Crystal; Space group; Theory; Result
Ba(VO)2(PO4)2; P21/c; HSE06 hybrid DFT; theoretical minimum vertical gap between the valence and conduction bands 3.88 eV
C₁₃H₁₂F₂N₂O₄; Pc; HSE06 hybrid DFT; "theoretical minimum vertical gap between the valence and conduction bands 4.41 eV; theoretical band gap with SOC 4.05 eV"
Na₃Ni(AsO₄)(CO₃); P2₁/m; HSE06 hybrid DFT; theoretical minimum vertical gap between the valence and conduction bands 5.23 eV
RbTl₂PaCl₈; P2/m; HSE06 hybrid DFT; "theoretical minimum vertical gap between the valence and conduction bands 2.43 eV; theoretical band gap with SOC 2.28 eV; theoretical lowest direct bandgap including spin-orbit interaction 2.30 eV"
RbNa₂ScBr₆; R3; HSE06 hybrid DFT; "theoretical minimum vertical gap between the valence and conduction bands 4.80 eV; theoretical band gap with SOC 4.65 eV; theoretical lowest direct bandgap including spin-orbit interaction 4.65 eV"
C₅H₇BClNO₂; Pc; HSE06 hybrid DFT; "theoretical minimum vertical gap between the valence and conduction bands 4.54 eV; theoretical band gap with SOC 4.53 eV"
YVSe4; P-1; r2SCAN+rVV10; theoretical minimum vertical gap between the valence and conduction bands 1.26 eV
BaAs₂Se₄; Cc; r2SCAN+rVV10; theoretical minimum vertical gap between the valence and conduction bands 1.58 eV